Computed values

| compound | symmetry | system | method | result |
|---|---|---|---|---|
| TiAl3-type VPt3 | - | - | MEAM (force field) | lowest zone-center optical phonon frequency (negative if imaginary) 126.6 cm⁻¹ |
| MnGa | P213 | at 5 gigapascals | HSE06 | net magnetization 1.77 μB/atom |
| RhPdCuAl | F-43m | - | HSE06 | lowest zone-center optical phonon frequency (negative if imaginary) 180.2 cm⁻¹ |
| Hf2N2S | Immm | -2.4% uniaxial strain along [010] | LDA | cell volume per atom 15.7 A^3/atom |